Computed values

* YFI2 (P63/mmc), -3% biaxial strain in the (11-20) plane: rVV10 calculated lowest direct bandgap 2.404 eV
* C (Fd-3m), -3% biaxial strain in the (110) plane: HSEsol calculated lowest direct bandgap 6.527 eV; vs observed: unstrained C (diamond, Fd-3m): smallest direct gap 7.3 eV